Calculations on the aqueous cleavage of the Si-O bond of SiF3-OAl(OH)3⁻ (a cluster model of a silicate of Al) by HF with H3O⁺ (3 further explicit waters, etchant at 1 mol/L, its parts already together, associative path) with ωB97M-V/C-PCM//B3LYP-D4 (remark: this method missed its lab check; the change with temperature is unreliable; the metal has fewer neighbors than in many solids, so may react far more easily than its film; the metal may hold too few waters; forms with a further bridge, which can be much lower, were left out) yield a log10 of the Eyring rate constant per bond (s⁻¹) at 80 °C and 1 M preassociated etchant of 7.1.
With LC-ωPBE-D3(BJ)/SMD//B3LYP-D4, we obtain for the wet-etch reaction in which liquid water breaks the Si-Si bond of silicon modeled as a Si(SiH3)F2-SiH3 cluster (in neat water with 6 additional explicit waters, associative route) (remark: this method missed its lab check; the change with temperature is unreliable) a log10 of the per-bond transition state theory rate in s⁻¹ at 80 °C in pure H2O of 0.1 and a log10 of the per-bond transition state theory rate in s⁻¹ at 160 °C in pure H2O of 0.7.
Calculations on the oxidation of the germanium model compound Ge(GeH3)2(OH)–GeH3 at its Ge–Ge bond with AcOOH in water (one-step oxidation pathway at c_etchant = 1 M, model with 3 additional explicit H₂O) with ωB97M-V/C-PCM//B3LYP-D4 (remark: this method missed its lab check; ωB97M-V's barriers for Ge and SiGe are far above those from measured etch rates) yield a log10 of the reaction rate per bond in 1/s from the Eyring equation at 25 °C with 1 M etchant of -8.9.
With r²SCAN-D4/SMD//B3LYP-D4, we obtain for the aqueous cleavage of the Ge-O bond of Ge(OGeH3)(OH)2-OGeH3 (a cluster model of GeO2) by HF2⁻ (3 further explicit waters, etchant at 1 mol/L, associative path) (remark: this method missed its lab check; the change with temperature is unreliable) a log10 of the reaction rate per bond in 1/s from the Eyring equation at 80 °C with 1 M etchant of 7.4.
Calculations on the wet-etch step in which HF in water breaks the Si-N bond of the SiBN cluster model SiF3-NHBH2 (3 additional explicit H₂O, etchant at 1 mol L⁻¹, associative reaction path) with PBE0-D3(BJ)/SMD//B3LYP-D4 (remark: this method missed its lab check; the change with temperature is unreliable; ωB97M-V's Si-N barriers are far below those from measured etch rates) yield a log10 of the reaction rate per bond in 1/s from the Eyring equation at 80 °C with 1 M etchant of 5.1.
With r²SCAN-D4/SMD//B3LYP-D4, we obtain for the aqueous cleavage of the Ge-Si bond of Ge(SiH3)(OH)F-SiH3 (a cluster model of SiGe) by water (3 further explicit waters, in pure water, associative path) (remark: this method missed its lab check; the change with temperature is unreliable; ωB97M-V's barriers for Ge and SiGe are far above those from measured etch rates) a log10 of the per-bond transition state theory rate in s⁻¹ at 80 °C in pure H2O of -10.4 and a log10 of the per-bond transition state theory rate in s⁻¹ at 160 °C in pure H2O of -7.7.
With PBE0-D3(BJ)/SMD//B3LYP-D4, we obtain for Si-Si back-bond oxidation of edge Si(OH)2-Si on an H-saturated Si10 cluster mimicking a (100) silicon face, by H2O2 and NH3 in water (3 additional explicit water molecules, 1 M preassociated etchant, stepwise oxidation) (remark: this method missed its lab check; the change with temperature is unreliable) a log10 of the Eyring rate constant per bond (s⁻¹) at 80 °C and 1 M preassociated etchant of 4.3.
Calculations on the oxidation of the Si–H bond in the silicon cluster model Si(SiH3)3–H by aqueous H2O2 (with 1 more explicit water and 1 M etchant, oxidation over multiple steps) with r²SCAN-D4/SMD//B3LYP-D4 (remark: this method missed its lab check; the change with temperature is unreliable) yield a log10 of the reaction rate per bond in 1/s from the Eyring equation at 80 °C with 1 M etchant of -8.9.
With LC-ωPBE-D3(BJ)/SMD//B3LYP-D4, we obtain for the cleavage of the Sn–O bond by aqueous HF2⁻ in the Sn(OH)3-OSn(OH)3 cluster model of SnO2 (3 additional explicit waters, etchant concentration 1 mol/L, via initial coordination of the entering group to the metal) (remark: this method missed its lab check; the change with temperature is unreliable; the metal has fewer neighbors than in many solids, so may react far more easily than its film; the metal may hold too few waters; ωB97M-V's barriers on metals are below measured ones; forms with a further bridge, which can be much lower, were left out) a log10 of the reaction rate per bond in 1/s from the Eyring equation at 80 °C with 1 M etchant of 4.5.
Calculations on the aqueous cleavage of the Si-C bond of SiF3-CH2OH (a cluster model of a low-k film, as made or after a plasma) by OH⁻ (3 further explicit waters, etchant at 1 mol/L, associative path) with LC-ωPBE-D3(BJ)/SMD//B3LYP-D4 (remark: this method missed its lab check; the change with temperature is unreliable) yield a log10 of the reaction rate per bond in 1/s from the Eyring equation at 80 °C with 1 M etchant of -7.7.
Calculations on H3PO4-induced Ga–O cleavage of Ga(OH)2(H2O)–OIn(OH)2(H2O) in the aqueous phase (cluster representing an oxide of In, Ga, Zn or Sn, such as IGZO or ITO) (3 additional explicit waters, etchant concentration 1 mol/L, via initial coordination of the entering group to the metal) with LC-ωPBE-D3(BJ)/SMD//B3LYP-D4 (remark: this method missed its lab check; the metal has fewer neighbors than in many solids, so may react far more easily than its film; the metal may hold too few waters; ωB97M-V's barriers on metals are below measured ones; forms with a further bridge, which can be much lower, were left out) yield a log10 of the reaction rate per bond in 1/s from the Eyring equation at 25 °C with 1 M etchant of 4.7.
With ωB97M-V/C-PCM//B3LYP-D4, we obtain for the reaction in which H2F3⁻ cleaves the Si–O bond of the borosilicate glass model fragment Si(OH)3-OB(OH)2 in an aqueous medium (3 additional explicit H₂O, etchant at 1 mol L⁻¹, associative reaction path) (remark: this method missed its lab check; the change with temperature is unreliable) a log10 of the reaction rate per bond in 1/s from the Eyring equation at 80 °C with 1 M etchant of 5.1.